Computed values

At the SevenNet-l3i5+D3(BJ) (machine-learned potential) level, MnFe2Al (space group R-3m, No. 166) (+1% biaxial strain in the (11-20) plane) shows an energy relative to the unstrained structure of 2.430 meV/atom and an average in-plane stress (σxx + σyy)/2 (tensile > 0) of 3.435 GPa.

At the r²SCAN level, NbW3Mo2 (space group Amm2, No. 38) (+2.25% uniaxial strain along [010]) shows an energy relative to the unstrained structure of 8.295 meV/atom and a uniaxial stress σ (positive in tension) of 7.284 GPa.

According to EAM (force field), CoPd (space group Cmmm, No. 65) (+2% uniaxial strain along [001], other dimensions held) has an energy relative to the unstrained structure of 3.736 meV/atom and a uniaxial stress σ (positive in tension) of 4.511 GPa.

At the GGA-PBE level, RuNiAl2 (space group P4/mmm, No. 123) (+2.4% uniaxial strain along [001]) (remark: doubtful: it includes the strain energy of another functional's geometry) shows an energy relative to the unstrained structure of -2.272 meV/atom.

At the GGA-PBEsol level, ZrNiSn half-Heusler (+1% biaxial strain in the (001) plane) shows an energy relative to the unstrained structure of 3.196 meV/atom and an average in-plane stress (σxx + σyy)/2 (tensile > 0) of 2.773 GPa.

According to PET-OMat-S (machine-learned potential), TaTiCo6Al4 (space group Pmm2) (-1.5% biaxial strain in the (001) plane) has an energy relative to the unstrained structure of 3.028 meV/atom and an average in-plane stress (σxx + σyy)/2 (tensile > 0) of -2.475 GPa.

According to GGA-PBEsol, LiAlPI (space group P63mc) (-1% biaxial strain in the (0001) plane) has an energy relative to the unstrained structure of 1.076 meV/atom and an average in-plane stress (σxx + σyy)/2 (tensile > 0) of -0.647 GPa.

At the SevenNet-l3i5 (machine-learned potential) level, BaPI (space group Cc, No. 9) (+1.2% biaxial strain in the (100) plane) shows an energy relative to the unstrained structure of 0.801 meV/atom and an average in-plane stress (σxx + σyy)/2 (tensile > 0) of 0.273 GPa.

According to CHGNet 0.3.0 (machine-learned potential), Ti3C2Si MAX phase (+1.6% biaxial strain in the (0001) plane) has an energy relative to the unstrained structure of 4.810 meV/atom and an average in-plane stress (σxx + σyy)/2 (tensile > 0) of 3.700 GPa.

At the MACE-MPA-0 (machine-learned potential) level, BaSrZr2O6 (space group Pmm2, No. 25) (-1.5% biaxial strain in the (001) plane) shows an energy relative to the unstrained structure of 6.463 meV/atom and an average in-plane stress (σxx + σyy)/2 (tensile > 0) of -4.484 GPa.

According to SevenNet-0+D3(BJ) (machine-learned potential), HgZn5S4Se2 (space group Cm, No. 8) (+1.5% biaxial strain in the (001) plane, other dimensions held) has an energy relative to the unstrained structure of 4.500 meV/atom and an average in-plane stress (σxx + σyy)/2 (tensile > 0) of 2.159 GPa.

According to rigid-ion Morse (force field), karrooite (MgTi2O5) (+3% biaxial strain in the (001) plane, other dimensions held) has an energy relative to the unstrained structure of 24.73 meV/atom and an average in-plane stress (σxx + σyy)/2 (tensile > 0) of 10.39 GPa.

According to r²SCAN, Ti3AlC2 (space group P6_3/mmc, No. 194) (-3% biaxial strain in the (0001) plane, other dimensions held) has an energy relative to the unstrained structure of 35.16 meV/atom and an average in-plane stress (σxx + σyy)/2 (tensile > 0) of -15.60 GPa.

At the DFT-LDA level, MgGeO3 ilmenite (+1.5% uniaxial strain along [11-20], other dimensions held) shows an energy relative to the unstrained structure of 2.252 meV/atom and a uniaxial stress σ (positive in tension) of 5.549 GPa.

At the PET-OMat-S (machine-learned potential) level, TiV2NbO8 (space group Cmmm, No. 65) (-1% biaxial strain in the (001) plane) shows an energy relative to the unstrained structure of 1.988 meV/atom and an average in-plane stress (σxx + σyy)/2 (tensile > 0) of -2.825 GPa.

According to EAM (force field), Ti2WAl5 (space group Pmm2, No. 25) (+2% biaxial strain in the (001) plane) has an energy relative to the unstrained structure of 1.375 meV/atom and an average in-plane stress (σxx + σyy)/2 (tensile > 0) of 0.512 GPa.

According to vdW-DF-cx, wurtzite Si0.5Ge0.5 (+2.4% biaxial strain in the (0001) plane) has an energy relative to the unstrained structure of 14.42 meV/atom and an average in-plane stress (σxx + σyy)/2 (tensile > 0) of 4.210 GPa.

At the GGA-PBEsol level, Cs2AgBiBr6 (space group Fm-3m, No. 225) (-2.4% biaxial strain in the (001) plane) shows an energy relative to the unstrained structure of 7.499 meV/atom and an average in-plane stress (σxx + σyy)/2 (tensile > 0) of -1.520 GPa.

According to PET-MAD-S 1.6 (machine-learned potential), BaSrF2Cl2 (space group Imma) (+0.75% uniaxial strain along [001]) has an energy relative to the unstrained structure of 0.137 meV/atom and a uniaxial stress σ (positive in tension) of 0.279 GPa.

According to rigid-ion Morse (force field), MgZn6O7 (space group Cm, No. 8) (+1.5% biaxial strain in the (001) plane, other dimensions held) has an energy relative to the unstrained structure of 5.057 meV/atom and an average in-plane stress (σxx + σyy)/2 (tensile > 0) of 4.449 GPa.

At the GGA-PBEsol level, InAlPSb (space group R3m, No. 160) (+2% biaxial strain in the (0001) plane, other dimensions held) shows an energy relative to the unstrained structure of 9.132 meV/atom and an average in-plane stress (σxx + σyy)/2 (tensile > 0) of 2.582 GPa.

At the MACE-MPA-0+D3(BJ) (machine-learned potential) level, a freestanding sheet of ordered Hf0.75Ti0.25S2 (+1% biaxial strain in its plane) shows an energy relative to the unstrained structure of 2.428 meV/atom and a mean normal membrane stress (tension positive) of 1.036 N/m.

At the DFT-LDA level, Ta2Nb2AsBi3 (space group C2, No. 5) (-2% biaxial strain in the (001) plane) (remark: doubtful) shows an energy relative to the unstrained structure of 18.36 meV/atom.

At the PET-OMat-S (machine-learned potential) level, Hf4Co7Ge6 (space group Im-3m, No. 229) (+1.5% biaxial strain in the (110) plane) shows an energy relative to the unstrained structure of 6.763 meV/atom and an average in-plane stress (σxx + σyy)/2 (tensile > 0) of 4.956 GPa.